First-principles data

* substitutional defect Ba_Mo in an unsupported 2H-MoS2 sheet one monolayer thick: dielectric-dependent range-separated hybrid r2SCAN (remark: the same atoms are lower as another defect; such values missed their lab check) E(+1/0) - E_VBM 0.61 eV, E_CBM - E(+1/0) 2.15 eV, (+1/0) charge transition level relative to the vacuum level -6.05 eV, E(0/-1) - E_VBM 1.55 eV, E_CBM - E(0/-1) 1.21 eV, (0/-1) charge transition level relative to the vacuum level -5.11 eV